Q: What does r2SCAN+rVV10 on rev-vdW-DF2 geometries give for an ordered monolayer of the phosphonic acid C6H7O3P (R-PO(OH)2 → RPO3H* + ½ H2, R = phenyl) on bare WC(0001), ending in W (3.42 molecules per nm², 1 per cell) (remark: not checked against measurements)?
A: The reaction energy per molecule relative to the uncoated surface and gas-phase molecules (negative = favorable) is -2.96 eV and the substrate work function before coating is 5.14 eV.